Computed values

Compound; Space group; System; Theory; Remark; Result; expt.
Li interstitial in a-Ti42C17N41; -; inserted into the largest voids, then relaxed, average over sites; DFT (r2SCAN); "this method missed its lab check; a learned potential made the glass; other atoms move most in some hops; single hops understate the barrier to diffusion"; "barrier of the easiest single hop 0.62 eV; solution energy at the easiest hop's saddle (against bulk Li) -0.51 eV"; -
NH2 overlayer on δ-Ni2Si(100) with Ni termination (Miller indices for b < a < c); -; cell cross-section 1.05 nm^2; RPBE//rev-vdW-DF2; "not checked against measurements; the surface itself rearranges"; "mean formation energy per adsorbate (11.5 per nm², against NH3(g) and H2(g)) 0.42 eV; mean formation energy per adsorbate (14.3 per nm², against NH3(g) and H2(g)) 0.76 eV"; -
polar orthorhombic (Pca21) HfO2 with Lu on 3.12% of the cation sites and Ta on 3.12% of the cation sites; -; fully relaxed, one Hf30LuTaO64 special quasirandom structure (SQS), single-domain, x_1 along the long axis and x_3 along P, with P referenced to fluorite; hybrid DFT (HSE06); not checked against measurements; "piezoelectric constant d33 -1.6 pm/V; piezoelectric constant d31 -4.3 pm/V; piezoelectric constant d32 -1.4 pm/V; piezoelectric constant d15 -3.5 pm/V; piezoelectric constant d24 5.6 pm/V; piezoelectric constant d33,f of a clamped film (along c) -3.18 pm/V"; -
HfO2 with the monoclinic P21/c structure, Al acceptors on 6.25% of the cation sublattice, O-site vacancies (1.56%) providing charge compensation; -; in-plane cell vectors of the polar phase's (001) plane scaled by +2% biaxial strain, own orientation of lowest energy, one special quasi-random Hf30Al2O63 cell; r2SCAN+rVV10; -; "mean Born effective charge of Al 3.31 e; mean Born effective charge of Hf 5.08 e; mean Born effective charge of O -2.52 e"; -
non-crystalline In–Ga–Zn oxide with [In]:[Ga]:[Zn] = 1:4:1; -; "In atom (neighbours O at 2.06, 2.11, 2.14, 2.20, 2.28 and 2.62 Å; nearest metal Ga at 3.01 Å), sample 2, generated by quenching, no defect introduced"; HSE06 ΔSCF on r2SCAN geometries; "not checked against measurements; a learned potential made the glass"; core-level In 3d binding-energy shift (relative to its element's mean in the defect-free film) -0.46 eV; -
post-reaction complex of the silylation MoF5 + SiH4 → Mo(SiH3)F4 + HF in the gas phase; -; multiplicity = 2; ωB97X-D3(BJ); -; "entropy at 298 K and 1 bar relative to the separated reactants -112.2 J/(mol K); total Hirshfeld charge on the first reactant's atoms -0.27 e; net spin population on the first reactant's atoms 0.99"; -
gaseous ReO(NMe2); -; name: (dimethylamido)oxorhenium; binary-encounter-Bethe (BEB) theory on Hartree-Fock orbitals with an ωB97M-V threshold; "not checked against measurements; Hartree-Fock's electronic state may differ from DFT's"; "total electron-impact ionization cross section at 8 eV 0.0502 Å²; total electron-impact ionization cross section at 10 eV 0.408 Å²; total electron-impact ionization cross section at 12 eV 1.05 Å²; total electron-impact ionization cross section at 15 eV 2.25 Å²; total electron-impact ionization cross section at 20 eV 4.99 Å²; total electron-impact ionization cross section at 30 eV 9.18 Å²"; -
Rh7B3; P63mc; r2SCAN structure; PBEsol + Boltzmann transport with a constant mean free path; not checked against measurements; "transverse orbital magnetoresistance Δρ/ρ (averaged over three axes, with field times mean free path at 100 T nm) 3.6 %; transverse orbital magnetoresistance Δρ/ρ (averaged over three axes, with field times mean free path at 1000 T nm) 60 %; longitudinal orbital magnetoresistance Δρ/ρ (averaged over three axes, with field times mean free path at 100 T nm) 1.1 %; longitudinal orbital magnetoresistance Δρ/ρ (averaged over three axes, with field times mean free path at 1000 T nm) 13 %"; -
Cu substituting for Co at the coincidence interface of Si-terminated CoSi2(111) with Ta-terminated WC-type TaN(0001); -; Γ = 1/0.86 atoms/nm², 7:12 interface supercell, twisted by 10.9°, TaN lattice strained -2.2% and -2.2%; DFT (r2SCAN); "not checked against measurements; an idealized interface, with no sites tried inside the TaN; the conductor would break within itself first"; free-surface segregation energy from a substitutional site in bulk CoSi2 (negative if bound) (solute on the TaN fracture surface) 0.45 eV; -
cubic Mo; Im-3m, No. 229; substitutional Re on the Mo site at the 1/2⟨111⟩ edge dislocation, 1/2⟨111⟩(110) slip system, dislocation line along ⟨112⟩, one defect every 7.7 Å along the dislocation; DFT (PBEsol); the same calculation in r2SCAN missed its lab check in other metals; binding energy to the dislocation (positive if they attract) 0.28 eV; -
alpha-Al2O3; R-3c, No. 167; N incorporated on the O sublattice neighboring an O monovacancy, charge 0, spin 1/2, about C1 symmetry, nucleus: O with 4 Al at 1.85 to 1.98 Å, 1.85 Å from the atom with the most spin; PBEsol on HSE06 geometries; -; "isotropic ¹⁷O hyperfine coupling a -14.5 MHz; axial ¹⁷O hyperfine coupling b (A∥ = a + 2b) -3.03 MHz; quadrupole coupling eQVzz/h of ¹⁷O 2.13 MHz; net spin on the atom (in its Voronoi cell) 0.023 electrons"; -
hexagonal Hf5NiSb3; P63/mcm, No. 193; -; DFT (r2SCAN); -; "lattice constant a 8.531 Å; lattice constant c 5.702 Å"; a = 8.469, c = 5.715 Å (Hf5Sn3Cu type)
the reaction Mo(NH3)Cl3* → Mo(NH3)Cl2* + Cl* on Mo/N-terminated β-Mo2N(001); -; -; RPBE//rev-vdW-DF2; -; activation barrier from the adsorbed reactant 0.00 eV; -
interstitial H in amorphous Ga-Zn oxide (Ga:Zn = 2:1); -; 168-atom sample no. 3, Fermi level at the conduction band minimum, against ½H2; DD-PBE0; "a learned potential made the glass; the activation energy is too high, to judge by measurements"; lowest formation energy plus long-range migration barrier (charge +1) 1.53 eV; -
Cr atom occupying the N lattice site of a freestanding h-BN single layer; -; -; r2SCAN+rVV10; "the conduction band edge is a weakly bound state; such values missed their lab check"; "transition level below conduction band (+2/+1) 6.55 eV; transition level below conduction band (+1/0) 4.13 eV; transition level below conduction band (0/-1) 1.26 eV"; -
P on Se's site in free-standing monolayer InSe; -; -; hybrid DFT (HSE06); such sites, shapes and spins missed their lab check; "net spin moment (charge -1) 0.0 μB; distance from the P atom to its nearest neighbour, In (charge -1) 2.52 Å; Bader charge of the P atom (charge -1) -0.81 e"; -
rutile GeO2; P42/mnm; N on O's site next to a vacancy of O, in its lowest form at each charge; hybrid DFT (HSE06); "its two charges lie on unlike sites or axes; not checked against measurements"; "transition level above valence band (+1/-1) 3.15 eV; pressure coefficient of the transition level's height above the valence band (+1/-1) 2 meV/GPa; pressure coefficient of the transition level's depth below the conduction band (+1/-1) 50 meV/GPa"; -
α-cristobalite SiO2(101) surface with 4.9 single silanol groups per nm²; -; intact adsorbed NEt3, adsorption density 0.61 nm⁻²; r2SCAN on r2SCAN+rVV10 geometries; -; shift of the vacuum level by the adsorbate (relative to the adsorbate-free surface) -0.63 eV; -
the gas-phase reaction SiMe2Cl2 + NH3 → SiMe2Cl(NH2) + HCl; -; -; transition-state theory on ωB97M(2)//PBE0-D3(BJ); "not checked against measurements; the barrier from the reactants' complex may be much higher"; "log10 of the rate per molecule in s⁻¹ under 100 Pa of the co-reactant (200 °C) -2.8; log10 of the rate per molecule in s⁻¹ under 100 Pa of the co-reactant (300 °C) -2.0; log10 of the rate per molecule in s⁻¹ under 100 Pa of the co-reactant (400 °C) -1.4"; -
gas-phase reaction AlMe2Cl + HF → AlMe2F + HCl; -; -; PBE0-D3(BJ); -; "magnitude of the transition state's imaginary frequency 443 cm-1; F-H distance in the transition state (breaking bond) 1.271 Å; Al-Cl distance in the transition state (breaking bond) 2.431 Å; Cl-H distance in the transition state (forming bond) 1.464 Å; Al-F distance in the transition state (forming bond) 1.802 Å"; -
3C-SiC; F-43m, No. 216; Na incorporated on the C sublattice; G0W0@r2SCAN + r2SCAN relaxation energies; "not converged with the cell's size; a charge may not be stable; not checked against measurements"; transition level above valence band (+2/+1) 1.65 eV; -
the reaction CH2CHCH* → CH2CCH* + H* on Cu(111); -; -; harmonic transition-state theory on rev-vdW-DF2; this method missed its lab check on barriers; "log10 of the forward rate constant in s⁻¹ (200 °C) 1.9; log10 of the forward rate constant in s⁻¹ (300 °C) 3.9; log10 of the forward rate constant in s⁻¹ (400 °C) 5.4; log10 of the backward rate constant in s⁻¹ (300 °C, per site at unit coverages) 5.5"; -
β-Si3N4(0001) with 6.0 OH/nm² and 6.0 NH/nm²; -; reaction O-H* + Mo(NtBu)2(NMe2)2 → O-Mo(NtBu)2(NMe2)* + HNMe2 (Mo(NtBu)2(NMe2)2 = bis(tert-butylimido)bis(dimethylamido)molybdenum), 1.50 nm² surface unit cell, gas-phase pressure of 10 Pa; transition-state theory on optB88-vdW//r2SCAN+rVV10; "r2SCAN+rVV10 missed its lab check on sticking probabilities; a lower path may exist; the saddle may be that of another motion; the slab has a lower form"; "log10 of the net rate per site in s⁻¹, ignoring competing reactions (150 °C) 4.2; log10 of the net rate per site in s⁻¹, ignoring competing reactions (250 °C) 4.1; log10 of the net rate per site in s⁻¹, ignoring competing reactions (350 °C) 4.0; log10 of the net rate per site in s⁻¹, ignoring competing reactions (450 °C) 3.4"; -
intermediate in the aqueous cleavage of the Si-C bond of Si(OH)3-CH2Cl (a cluster model of a low-k film, as made or after a plasma) by OH⁻; -; "3 further explicit waters, etchant at 1 mol/L, associative path; at this point: adduct"; B3LYP-D4/C-PCM; -; Si-C distance (bond to the leaving group) 1.968 Å; -
amorphous Ta2O5 with 4.7 OH per nm²; -; "tetrakis(dimethylamido)hafnium adsorbed on a full inhibitor layer of butylphosphonic acid (bound by BuPO3H2 + OH* → PC4H10O3* + H2O; 4.7 per nm²), 1.27 nm² cell"; transition-state theory on r2SCAN+rVV10; "not checked against measurements; one patch of a glass that a learned potential made; the slab has a lower form; with estimated vibrations"; log10 of the rate constant of molecular desorption in s⁻¹ (150 °C) 11.8; -
AlCp adsorbed on Al/Ir-terminated IrAl(110); -; -; r2SCAN+rVV10//rev-vdW-DF2; the same calculation in rev-vdW-DF2 missed its lab check; "formation energy (against AlCp(g)) -3.92 eV; formation energy (against Al(s), CH4(g) and H2(g)) 3.82 eV"; -
zinc-blende Si0.5Ge0.5; F-43m, No. 216; Ni incorporated on the Si sublattice, atomically ordered alloy, net magnetization 1 μB/cell (q = +1), 2 μB/cell (q = 0); DFT (r2SCAN); "the same atoms are lower as another defect; the spin is unsure; the carrier changes its orbital on the way; such barriers missed their lab check, and real ones can be far lower"; Marcus capture barrier (hole capture at charge 0) 0.00 eV; -
MgO; -; Cr incorporated on the Mg sublattice; hybrid DFT (HSE06); this method missed its lab check on levels; "zero phonon line (hole capture at charge 0) 4.46 eV; relaxation energy (hole capture at charge 0) 1.62 eV; mean phonon energy (hole capture at charge 0) 70 meV; lower bound on the Huang Rhys factor (hole capture at charge 0) 23.2; classical barrier to nonradiative capture (hole capture at charge 0) 1.25 eV; emission peak if radiative (hole capture at charge 0) 2.84 eV"; -
La,Si-codoped polar orthorhombic (Pca2_1) Hf0.5Zr0.5O2 with La on 6.25% and Si on 3.12% of the cation sites and compensating vacancies on 1.56% of the O sites; -; zero external stress, random alloy modelled by one Zr15Hf14La2SiO63 SQS; DFT-LDA; -; "mean static permittivity (at fixed strain) 24.4; static permittivity along the long axis a (at fixed strain) 20.9; static permittivity along b (at fixed strain) 26.2; static permittivity along the polar axis c (at fixed strain) 26.2"; -
the gas-phase dissociation GeH(OMe)2 → GeH(OMe) + OCH3; -; -; ωB97M-V//ωB97X-D3(BJ); not checked against measurements; bond dissociation energy at 0 K 2.03 eV; -
NbRh; Pmma; r2SCAN structure, axes b < c < a; DFT (PBEsol); -; ballistic conductance per area (across the (111) plane) 1.04 ×10¹⁵ S/m²; -
wurtzite Al0.75Sc0.25N alloyed with Y at 8.33% of the cation sites; -; (0001) film, -3% biaxial strain, Al32Sc12Y4N48 SQS cell, homogeneous polarization switching via the h-BN-like structure; HSE06 on r2SCAN+rVV10 geometries; not checked against measurements; switching barrier 493.8 meV per formula unit; -